compound	symmetry	system	method	E_vac − E_VBM [eV]
SrTlO2Br (010)	P21/m	8.7 Å thick	LAK	5.89
BaVF6 (11-20)	R-3	7.4 Å thick	HSE06	8.35
RbLiBr2	Immm	(100) surface, 10.7 Å film	vdW-DF3-opt2	6.04
Ca2MgS3 (10-10)	P-3m1	10.1 Å thick	HISS	6.08